Computed values

PBEsol ΔSCF on r²SCAN+rVV10 geometries gives a surface Cu atom (bonded to 9 Cu, and to C of the adsorbate; 0.1 Å above the adsorbate-free surface's top heavy atom; one of 2 alike) beside intact adsorbed W(CO)6 on bare (111)-oriented copper surface (coverage 1.14 per nm²) (remark: its lab check passed, but had no case like this; at best metastable, as a reacted form is lower) a Cu 2p3/2 core-level binding energy relative to EF (calibrated against one experimental peak) of 933.38 eV and a ΔEB(Cu 2p3/2) relative to the substrate line of 0.57 eV.